At the HSE06@PBE level, LiAgTa2O6 (space group R3) (-1.5% biaxial strain in (0001), no Poisson relaxation) shows a theoretical band gap of 4.1 eV.

At the PET-MAD-S 1.6 (machine-learned potential) level, MgZn7Te8 (space group Pm) (uniaxial strain ∥ [100]: +2.4%) shows a volume of 29 Å³ per atom.

According to MACE-MPA-0 (machine-learned potential), Sc2Hf3C4B (space group R3m) has a lowest optical phonon at the zone centre (negative if imaginary) of 66.64 cm⁻¹.

At the MACE-MPA-0 (machine-learned potential) level, NaCl-type AgCl (biaxial ε∥ = +0.8%, (111) plane) shows an energy relative to the unstrained cell of 0.270 meV/atom and a mean in-plane stress, positive in tension of 0.245 GPa.

At the PBE level, Ba2SrTi3O9 (space group P3m1) (+2% uniaxial strain along [1-100], other dimensions held) shows an energy relative to the unstrained cell of 3.317 meV/atom and a uniaxial stress, positive in tension of 4.277 GPa.

According to PET-OMAD-S (machine-learned potential), Na2MgGeO4 (space group C2/m) (biaxial ε∥ = -1.5%, (001) plane) has a volume of 10 Å³ per atom.

At the PBEsol level, antiferrodistortive SrTiO3 (remark: doubtful: it includes the strain energy of another functional's geometry) shows an energy relative to the P63/mmc structure of -47.94 meV/atom.

According to PBE, ZnNi2O4 spinel (biaxial ε∥ = +3.6%, (111) plane) has a density of states within about 0.4 eV of the Fermi level of 0.515 states/eV per atom, a largest spin moment on one atom of 0.959 μB and a mean in-plane stress, positive in tension of 9.719 GPa.

At the PBE level, Y2Mn12GaGe11 (space group P6mm) shows a net moment of 0.9 μB per atom.

According to r²SCAN, TiSnO4 (space group Pnc2) has a volume of 11 Å³ per atom.

According to PET-OMat-S (machine-learned potential), TaNb4C5 (space group P-6m2) (remark: without LO-TO splitting) has a top optical phonon of 635 cm⁻¹.

According to PET-OMat-S (machine-learned potential), Pt3Zn3Bi2 (space group Pmm2) has a lowest optical phonon at the zone centre (negative if imaginary) of 11.45 cm⁻¹.

According to PBEsol, Ga3AlAs4 (space group Cm) (-1% biaxial strain in the (001) plane) has a lowest optical phonon at the zone centre (negative if imaginary) of 57.28 cm⁻¹.

Measurements on HgTe (F-43m) at ambient pressure find a band gap of 0.0 eV (300 K). According to LDA, cinnabar-type HgTe (at 0.5 GPa) has a theoretical smallest direct gap of 0.662 eV.

According to optB88-vdW, tetragonal ZrO2 (at 7.5 GPa) has a mean electron mass of 0.80 electron masses.

At the PBE level, ReTe2 (space group Pa-3) (biaxial ε∥ = +1.6%, (110) plane) shows a density of states within about 0.4 eV of the Fermi level of 0.924 states/eV per atom, a spin polarisation near the Fermi level of -36.94 %, a largest spin moment on one atom of 0.584 μB, an energy relative to the unstrained cell of 7.632 meV/atom and a mean in-plane stress, positive in tension of 3.190 GPa.

According to LDA, fluorite-type CoSi2 (space group Fm-3m) (+1% biaxial strain in the (001) plane) has a density of states within about 0.2 eV of the Fermi level of 0.334 states/eV per atom, a mean Fermi velocity of 7.636 10⁵ m/s, an energy relative to the unstrained cell of 1.997 meV/atom and a mean in-plane stress, positive in tension of 2.509 GPa.

According to PBEsol, La4B2N5 (space group C2/m) (uniaxial strain ∥ [100]: -0.8%) has a lattice constant a of 12.44 Å, a lattice constant b of 3.654 Å, a lattice constant c of 9.076 Å, a density of 6.729 g/cm³, a mean distance to the nearest neighbour of 1.933 Å and a shortest distance from La to its first shell of neighbours of 2.444 Å.

According to HSE06, an atomically thin sheet of Mo2SSe3 (uniaxial Δa/a0 = +4%, with a the shortest lattice vector) has a theoretical band gap of 1.8 eV.

According to r²SCAN, Li4Co3Sn5O16 (space group Cm) has a net moment of 0.1 μB per atom.

When unstrained Mg2Pb (antifluorite, Fm-3m) is measured, the density is 5.1 g/cm³. According to PBEsol, antifluorite Mg2Pb (uniaxial strain ∥ [110]: -1%) has a density of 5.361 g/cm³, a mean distance to the nearest neighbour of 2.946 Å, a shortest distance from Mg to its first shell of neighbours of 2.946 Å, a longest distance from Mg to its first shell of neighbours of 2.959 Å and a mean transverse strain of 0.262 %.

According to LDA, Ca4CSeI2 (space group C2/m) has a hole mass (harmonic mean over directions) of 1.953 m_e.

According to LDA, Mg2Co (space group P6222) has a net moment of 0.3 μB per atom.

According to PBEsol+D3, In3GaNAs3 (space group Pmm2) (remark: doubtful: it includes the strain energy of another functional's geometry) has an energy of formation of -0.1 eV per atom.

At the LDA (VWN) level, Ge2SSe (space group P21/c) (remark: doubtful: it includes the strain energy of another functional's geometry) shows an energy relative to the Pmn21 order of -1.236 meV/atom.

According to PBEsol, AuCu3Ge4 (space group P2/m) (-1.5% uniaxial strain along [100]) has a lattice constant a of 4.961 Å, a lattice constant b of 3.921 Å, a lattice constant c of 6.594 Å, a density of 8.780 g/cm³, a mean distance to the nearest neighbour of 2.474 Å and a shortest distance from Ge to its first shell of neighbours of 2.445 Å.

According to PBEsol, GaAl5N3P3 (space group Cm) (+1% biaxial strain in (001), no Poisson relaxation) (remark: doubtful) has a hole mass (harmonic mean over directions) of 0.417 m_e.

At the rigid-ion Morse (force field) level, TiSiO4 (space group F-43m) (initial symmetry F-43m) shows a volume of 20 Å³ per atom.

According to LDA (VWN), VSe2 (space group P-3m1) (biaxial ε∥ = +2.25%, (0001) plane) has a density of states within about 0.4 eV of the Fermi level of 0.724 states/eV per atom and a largest spin moment on one atom of 0.000 μB.

According to GLLB-SC, W2TeO9 (space group Cmmm) (at 10 GPa) has a theoretical band gap of 2.3 eV.

According to PBE+D3(BJ), TaMo2ReS8 (space group Pmm2) (+1% biaxial strain in the (010) plane) has a volume of 18 Å³ per atom.

According to PW91, Lu2ScAlO6 (space group P4/mmm) has a theoretical band gap of 2.7 eV.